Task: estimate the PET-OMAD-S (machine-learned potential) result for Mo replacing vanadium in V2WB6 (P6/mmm) (on 1 of 6 sublattice sites).
Answer: substitution energy 1.40 eV

Q: What does DFT (PBEsol) give for Sc substituting for Y in YCoSi (P4/nmm) (1 in 8)?
A: The substitution energy is -0.03 eV.